Within optB86b-vdW, the (11-20) surface plane of CoTiSi₄ (space group No. 166) (5.4 Å thin film) is found to have an E_vac − EF of 4.64 eV.
Ga replacing Hg (GaHg) (site 2 of 2) in Hg₄CdTe₅ (space group No. 8) (1 in every 12 substituted) was studied in PET-OMat-S (machine-learned potential), where its substitutional energy equals -0.27 eV.
AlLu₂LaO₆ (space group No. 31) was studied in r2SCAN+D3(BJ), where its harmonic mean of the directional hole effective masses equals 1.413 m_0.
Within r2SCAN+D3(BJ), a nanosheet of Mo₂NbTa₂S₁₀ (space group No. 8) (number of layers: 1) is found to have a ΔEf of -1.11 eV atom⁻¹.
A neutral Al vacancy (site 3 of 5) in La2GaAl7 (space group P4mm) (30-atom cell) was studied in DFT-LDA (remark: doubtful: the average over energy may be far from the value at the Fermi level itself, and can even change the other way), where its density of electronic states g(E) within roughly 0.4 eV on either side of the Fermi level equals 0.434 states/eV per atom.
Within GGA-PBEsol, Co₅FeMn₆ (space group No. 71) is found to have a density of electronic states g(E) within roughly 0.4 eV on either side of the Fermi level of 0.955 states/eV per atom, a spin polarisation near the Fermi level of 71.98 %, an arithmetic mean of the Voigt and Reuss shear moduli of 110.8 GPa, a Hill-averaged Young's modulus of 286.1 GPa, a largest on-site spin moment of 2.596 μ_B and a Poisson's ratio from the Hill-averaged bulk and shear moduli of 0.291.
Cr substituting for Co in CoPt3 (space group Pm-3m) (1 in 8) was studied in HSE12 (remark: doubtful), where its net spin magnetisation per cell equals 29.3 μ_B.
Ga replacing Pt (GaPt) in L10 PtCo (space group No. 123) (1 in every 16 substituted) was studied in r2SCAN+rVV10, where its density of electronic states g(E) within roughly 0.4 eV on either side of the Fermi level equals 0.801 states/eV per atom, its spin polarisation near the Fermi level equals -64.87 %, its net spin magnetisation per cell equals 38.33 μ_B and its largest on-site spin moment equals 2.171 μ_B.